Calculated properties

Crystal, Case, Theory, Remark, Result
diamond cubic silicon, "Mn_{Si} center, charge -2, spin 5/2, about Td symmetry, nucleus: Mn with 4 Si at 2.43 to 2.44 Å, part of the defect and with the most spin", DD-PBE0 on HSE06 geometries, -, atomic spin population (Voronoi partitioning) 4.299 electrons
Sc in place of Al paired with a vacancy of N at the 180° domain wall on (10-10) in wurtzite AlN, "the zigzag inversion boundary IDB*, charge +1, defect at (0.333, 0.667, 0) and (0.667, 0.333, 0) of the non-polar parent's cell, one defect per 93 Å² of wall", HSE06 on r2SCAN+rVV10 geometries, "not checked against measurements; uncorrected for its images' field, which can attract the wall", "E_bind (defect–wall, positive when attractive) 0.259 eV; magnitude of ΔE between the domains on either side of the wall 0.000 eV"